Simulation summary

NH3 on the 2×1 reconstructed Si(100) surface terminated by one Br per dimer atom (non-dissociative adsorption, θ = 0.85 nm⁻²) was studied in CCSD(T)-corrected RPA+rSE//r2SCAN+rVV10 (remark: not checked against measurements), where its E_slab+ads − E_slab − E_ads,free equals -0.18 eV.